La₂NO (#123), substrate: Ag(001)
functional: r²SCAN
in-plane strain for the best simple epitaxial match to the silver (001) substrate: 10.9 %
epitaxial strain on silver (001) at the optimal symmetry-conserving lattice match: 10.9 %
ε_misfit for the best simple lattice match to Ag(001) without symmetry breaking: 10.9 %
minimum matching area on Ag(001) within 2% lattice mismatch: 67 Å²